Simulation summary

Formula & Space group & System & Functional & Remark & ∫(ρ↑ − ρ↓) dV over the atom's Voronoi cell [electrons] \\
\hline
monoclinic HfO2 & P21/c & Nb on Hf's site next to interstitial N, charge +1, spin 1/2, about C1 symmetry, nucleus: Hf with 6 O at 2.03 to 2.24 Å and 1 N at 2.21 Å, 2.21 Å from the atom with the most spin & PBEsol on HSE06 geometries & this charge is never the stable one & 0.004 \\
3C-silicon carbide & F-43m & Mn$_{\mathrm{Si}}$, 3C polytype, charge -1, spin 2, about Cs symmetry, nucleus: Mn with 4 C at 2.01 to 2.02 Å, part of the defect and with the most spin & PBEsol on HSE06 geometries & - & 3.041 \\